Computed values

SrRh₂Ga₂ [P4/nmm]
functional: DFT (r2SCAN)
formation enthalpy: -0.73 eV/atom

Sc₂Mg₂Au₃Zn [P4̄m2]
functional: DFT (r2SCAN)
formation enthalpy: -0.67 eV/atom

Sc₃BiSb₂ [C2/c]
functional: r²SCAN+rVV10
formation enthalpy: -1.04 eV/atom

La₃Ni₂PtZn₃ [P6̄2m]
functional: DFT (r2SCAN)
formation enthalpy: -0.53 eV/atom

TlPb₂NpBr₈ [P2/m]
functional: r²SCAN+U
formation enthalpy: -1.32 eV/atom

CsK₃Na₂Sb₂ [P3m1]
functional: r²SCAN+rVV10
formation enthalpy: -0.57 eV/atom

Ti₅VRh₄ [P4/mmm]
functional: DFT (r2SCAN)
formation enthalpy: -0.67 eV/atom

Ba₃Pd₂Ga₃ [Cmcm]
functional: DFT (r2SCAN)
formation enthalpy: -0.58 eV/atom

HfRhAu [I4mm]
functional: DFT (r2SCAN)
formation enthalpy: -0.74 eV/atom

Pd₆CuSb₂ [C2/m]
functional: DFT (r2SCAN)
formation enthalpy: -0.35 eV/atom

RbSr2US5 [Immm]
functional: r²SCAN+rVV10
formation enthalpy: -1.96 eV/atom

Sn₄Sb₃Te [Cmmm]
functional: r²SCAN+rVV10
formation enthalpy: -0.07 eV/atom

SrCu₂AlSi [Imm2]
functional: DFT (r2SCAN)
formation enthalpy: -0.29 eV/atom

Rb₆I₂Br₃ [C2/m]
functional: r²SCAN+rVV10
formation enthalpy: -1.67 eV/atom

La₂CuGa₄Al₃ [P4̄m2]
functional: DFT (r2SCAN)
formation enthalpy: -0.53 eV/atom

Sr₂NiPdAl₄ [Amm2]
functional: DFT (r2SCAN)
formation enthalpy: -0.56 eV/atom

NbRu₂Cu [P4/mmm]
functional: DFT (r2SCAN)
formation enthalpy: -0.11 eV/atom

Ba₂BiSe₄ [Pbam]
functional: r²SCAN+rVV10
formation enthalpy: -1.45 eV/atom

CoNi₄ [I4/m]
functional: DFT (r2SCAN)
formation enthalpy: 0.01 eV/atom

BaLaPt₂ [R3̄m]
functional: DFT (r2SCAN)
formation enthalpy: -1.02 eV/atom

Rb2CeNb2O7 [Cmcm]
functional: r²SCAN+U
formation enthalpy: -2.99 eV/atom

K₂Cu₃(SeO₃)₄ [P1̄]
functional: DFT (r2SCAN)
formation enthalpy: -1.05 eV/atom

Rb₂RhBr₂F₄ [I4/mmm]
functional: DFT (r2SCAN)
formation enthalpy: -1.99 eV/atom

Li₄ScNp₃S₈ [R3̄m]
functional: DFT (r2SCAN)
formation enthalpy: -1.91 eV/atom

CrNp₂Cl₈ [C2/m]
functional: r²SCAN+U+rVV10
formation enthalpy: -2.09 eV/atom

LiInF₄ [Pbcn]
functional: DFT (r2SCAN)
formation enthalpy: -2.95 eV/atom

Ag₃SnTe₄ [Pmn2₁]
functional: r²SCAN+rVV10
formation enthalpy: -0.08 eV/atom

WTc₂Se₄ [P1]
functional: DFT (r2SCAN)
formation enthalpy: -0.62 eV/atom

LaRh₄Bi [F4̄3m]
functional: DFT (r2SCAN)
formation enthalpy: -0.35 eV/atom

Tm₃FeSi₃ [C2/m]
functional: DFT (r2SCAN)
formation enthalpy: -0.77 eV/atom

LaY₃Au₂ [Pmc2₁]
functional: DFT (r2SCAN)
formation enthalpy: -0.67 eV/atom

TiFePtGa [F-43m]
functional: DFT (r2SCAN)
formation enthalpy: -0.62 eV/atom